Calculated properties

DFT-HSE06 predicts that a neutral boron-on-rhodium antisite in MgRh₃B (space group Pm-3m, #221) (35-atom host supercell, chemical potentials taken from the elemental phases) (remark: doubtful: it includes the strain energy of another functional's geometry) has a defect formation enthalpy ΔHf of 1.2 eV. MACE-MPA-0 (machine-learned potential) gives a neutral native oxygen interstitial in YCd₂BiO₆ (space group R3, #146) (30-atom host supercell, chemical potentials taken from the elemental phases) a defect formation enthalpy ΔHf of 0.9 eV. r2SCAN+rVV10 gives a neutral nickel-on-aluminum antisite (next to 6 Ni) in Hf₂PdNi₃Al₂ (space group P3m1, #156) (32-atom host supercell, chemical potentials taken from the elemental phases) a defect formation enthalpy ΔHf of 1.6 eV. BEEF-vdW gives a neutral native zinc interstitial in ZnCr₂Te₄ (space group Fd-3m, #227) (28-atom host supercell, chemical potentials taken from the elemental phases) (remark: doubtful: it includes the strain energy of another functional's geometry) a defect formation enthalpy ΔHf of 1.3 eV. DFT-r2SCAN gives a neutral missing hydrogen atom in a sheet of H₂Cd₂O₃ (28-atom host supercell, chemical potentials taken from the elemental phases) a defect formation enthalpy ΔHf of 2.8 eV. DFT-PBEsol predicts that a neutral arsenic-on-scandium antisite in CaScAsO (space group Pmma, #51) (32-atom host supercell, chemical potentials taken from the elemental phases) has a defect formation enthalpy ΔHf of 4.7 eV. DFT-HSE06 predicts that a neutral missing gold atom (site 1 of 4) in Pd₂Au₈Al (space group P-1, #2) (33-atom host supercell, chemical potentials taken from the elemental phases) (remark: doubtful: it includes the strain energy of another functional's geometry) has a defect formation enthalpy ΔHf of 0.8 eV. r2SCAN+D3(BJ) gives a neutral Sn vacancy (next to 1 Au and 1 Sn) in Sr3AuSn3 (space group P-1) (28-atom cell, from the pure elements) a defect formation enthalpy ΔHf of 2.1 eV.